Simulation summary

compound & space group & case & theory & remark & result \\
\hline
the aqueous equilibrium [Co(NO3)(H2O)5]²⁺ ⇌ [Co(NO3)(OH)(H2O)4]⁺ + H⁺ & - & ligand, in any protonation state: nitrate & ωB97M-V/SMD//B3LYP-D4 with 12 explicit outer waters plus a DLPNO-CCSD(T) correction found without them & the same calculation in ωB97M-V/SMD missed its lab check; the method's mean absolute error on like measurements is 1.9 log units & −log₁₀ K$_a$ (T = 25 °C) 3.2 \\
α-Al$_2$O$_3$ & R$\bar{3}$c & vanadium replacing Al, charge 0, spin 1, about C3 symmetry, nucleus: O with 3 Al at 1.84 to 1.97 Å and 1 V at 1.95 Å, 1.95 Å from the atom with the most spin, mean of 3 alike & r²SCAN on HSE06 geometries & - & eQV_zz/h at the ¹⁷O nucleus 1.92 MHz; net unpaired spin inside the atomic Voronoi polyhedron 0.033 electrons \\
a free-standing (001) film of 6 cation layers cut from monoclinic (P21/c) ZrO2 & - & 2×1 cell, bare, doped with 2 Sc for Zr and 1 O vacancy per 54 Å² cell, dopants in the outermost cation layer & PBEsol on r²SCAN+rVV10 geometries & not checked against measurements & E$_{sol}$(Sc), bixbyite Sc$_2$O$_3$ consumed, monoclinic ZrO$_2$ released -0.037 eV per Sc; vacuum-level offset of the doped film minus that of the undoped film (dopant-side face relative to the opposite face) -0.69 eV \\
zinc-blende ZnSe & F-43m & N on Se's site next to a vacancy of Se, charge +1, atom: N with 4 Zn at 1.91 to 1.99 Å, part of the defect & r²SCAN & - & ground-state Bader charge of N -1.44 e \\
reaction Ru(Me-amd)2(CO)2* → Ru(Me-amd)2(CO)* + CO* on Al/Ru-terminated RuAl(110) & - & Me-amd: N,N'-dimethylacetamidinate & rev-vdW-DF2 & this method puts whole depositions too far uphill & energy change of the surface reaction, each species adsorbed on its own -0.70 eV \\
reaction IrCp(CO)2* → Ir(CO)2* + (Cp)* on Ir(211) precovered with 1.6 (Cp) per nm² & - & 1.82 nm² surface supercell & harmonic transition-state theory on rev-vdW-DF2 & this method missed its lab check on clean surfaces' barriers; no saddle, and the path may rise further; may be too fast, as any rise to the separated fragments isn't counted & log10 of the forward rate constant in s⁻¹ at 200 °C 11.3; log10 of the forward rate constant in s⁻¹ at 300 °C 11.6; log10 of the forward rate constant in s⁻¹ at 400 °C 11.8; log10 of the reactive sticking probability at 300 °C, assuming no blocking by the layer 0.0 \\
wurtzite AlN & P6$_3$mc & Sc–Hf defect pair (ScAl–HfAl), charge -1, spin 1, about Cs symmetry, nucleus: Al with 4 N at 1.84 to 1.89 Å, 3.24 Å from the atom with the most spin, mean of 2 alike & PBEsol on HSE06 geometries & the isotropic part lacks core polarization & isotropic hyperfine parameter a for ²⁷Al 15.8 MHz; axial part b of the aluminum-27 hyperfine interaction (A∥ = A$_{iso}$ + 2b) 0.80 MHz \\
vapor-phase conversion of MoH(O)$_2$Cl and AlH$_3$ into MoH$_2$(O)$_2$ and AlH$_2$Cl by exchange of ligands & - & - & ωB97X-D3(BJ) & - & molar reaction entropy Δ$_r$S at T = 298 K and p = 1 bar 5.9 J/(mol K); zero-point vibrational energy contribution to the heat of reaction 3.7 kJ mol⁻¹ \\
the reaction SiI2* → SiI* + I* on Si/Ti-terminated Ti5Si3(0001) & - & - & rev-vdW-DF2 & this method missed its lab check; the program warned about an electronic state; further bonds break past the saddle & forward barrier E$_a$,fwd, referenced to the adsorbed reactant 0.98 eV; energy of the activated complex relative to the reactant in the gas phase -2.97 eV \\
Al(CH$_3$)$_2$Cl(ads) → Al(CH$_3$)$_2$(ads) + Cl(ads) on Al$_3$Ta(110) (Al termination, Ta precoverage 17.9 nm⁻²) & - & 1.4 nm² surface supercell & optB88-vdW//rev-vdW-DF2 & the same calculation in rev-vdW-DF2 missed its lab check on clean surfaces' barriers; no saddle was found on the path & barrier along the proposed path, relative to the gas-phase reactant -3.15 eV \\
F-exchanged hydroxylated monoclinic HfO$_2$($\bar{1}$11) slab with 2.3 terminal and 2.3 bridging OH nm⁻² and 3.1 F nm⁻² in place of OH & - & recoil ejection of HfF from the surface, one trajectory at a recoil energy of 22.49 eV, collective outward-normal kick to HfF including bridging ligands, 6 Hf-O and 1 F-Hf surface bonds, Hf 2.66 Å below the highest atom, 1.31 nm² cell, 0 K & r²SCAN molecular dynamics & may be off, as the trajectory didn't conserve energy well & ΔE$_{pot}$ at 11.8 fs 1.96 eV; ΔE$_{pot}$ at 23.8 fs 4.16 eV; ΔE$_{pot}$ at 35.8 fs 6.06 eV; ΔE$_{pot}$ at 49.3 fs 7.86 eV; ΔE$_{pot}$ at 65.8 fs 10.16 eV; ΔE$_{pot}$ at 82.3 fs 11.38 eV \\
GaAs & F$\bar{4}$3m & interstitial O atom at the Ga-type core of a perfect 60-degree dislocation, Burgers vector 1/2⟨110⟩, line along ⟨110⟩, glide plane (111), core structure: glide set, with a 5/7 ring and a single period, one defect per 16.0 Å of line & dielectric-dependent r²SCAN hybrid on r²SCAN geometries & the same calculation in r2SCAN missed its lab check in Si & dislocation binding energy of the defect with charge 0, positive if attractive 2.34 eV \\